With LDA, we obtain for ordered YSc₂Al₀.₅Ga₀.₅N₄ (Cmmm) (remark: doubtful: it includes the strain energy of another functional's geometry) an E_mix (ref. YSc₂AlN₄ and YSc₂GaN₄, both I4/mmm) of -3.232 meV atom⁻¹.